Calculated properties

LDA run on monoclinic Al4ZnCdO8 (Cm), neutral V_O (site 8 of 8), 28-atom cell, chemical potentials of the pure elements (remark: doubtful: it includes the strain energy of another functional's geometry) finished: energy of formation = 3.49 eV
PBE run on monoclinic Ge2Si (Pm), neutral V_Si (site 4 of 4), supercell size: 24 atoms (remark: doubtful) finished: total spin moment m_s of the cell = 0.140 Bohr magnetons, highest spin moment of any atom = 0.009 Bohr magnetons
r2SCAN run on rhombohedral ordered InAs0.8Sb0.2 (R3m), Mg_In (site 1 of 5), with 20% magnesium finished: calculated E_gap (HOMO-LUMO) = 0.000 eV
LDA run on rhombohedral AlGaS3 (R3c), neutral V_Ga, 40-atom cell, chemical potentials of the pure elements (remark: doubtful: it includes the strain energy of another functional's geometry) finished: energy of formation = 4.82 eV
LDA run on 2H-SiC (11-20), 9.2 Å film with H-terminated surfaces finished: E_vac − E_VBM = 5.20 eV
PBE0@PBE run on GeO2, (001)-oriented film, approximately 11 Å thick, with S on the outermost O sites finished: EA = 4.65 eV
PBEsol run on orthorhombic IrNbSi (001) (Pnma), 7.3-Å-thick slab finished: surface energy σ = 3.06 J m⁻²
PBEsol run on trigonal Ge3SSeTe (P3m1) finished: calculated VBM–CBM gap = 0.00 eV